Computed values

compound  case  theory  remark  result
reaction Ru(EtCp)* → Ru* + (EtCp)* on Al/Ru-terminated RuAl(110)  -  rev-vdW-DF2  this method puts whole depositions too far uphill  reaction energy (each species adsorbed separately) 0.93 eV
non-crystalline In–Ga–Zn oxide with [In]:[Ga]:[Zn] = 1:2:1  In atom (bonded to 5 O at 2.08 to 2.27 Å), defect-free, quenched sample 7  r2SCAN with semicore states  such values missed their lab check, which had only other elements; a learned potential made the glass  quadrupole coupling C_Q of ¹¹⁵In -178 MHz
bare C54-TiSi2(001)  C atom (bonded to 3 H and C; one of 8 alike) of intact adsorbed Ta(NtBu)(NEt2)3, coverage 0.64 per nm²  r2SCAN+rVV10  the thin slab distorts; the surface is metastable, as it has a lower form; partly dissociated, with a bond stretched by over 18%; at best metastable, as a reacted form is lower; a bond of the surface opens  bond length C-H 1.09 Å; bond length C-C 1.53 Å; height above the adsorbate-free surface's top heavy atom 4.8 Å
Al2SiO5 glass  reaction Al-O + HBr → Al-Br + H-O of one molecule with one Al-O bond, at one 1.81 Å bond picked as typical, with the attacked Al bonded to 4 O, and the leaving O to 3 Al at angles of 110° and 115° to the bond  r2SCAN on r2SCAN+rVV10 geometries  the same calculation in r2SCAN+rVV10 missed its lab check on reaction energies; a learned potential made the glass; other bonds change too; the search is unsure in glasses with a metal; the attacked bond doesn't fully break; the search may have missed a lower form  reaction energy (from the free gas and the empty glass, negative if favourable) 1.34 eV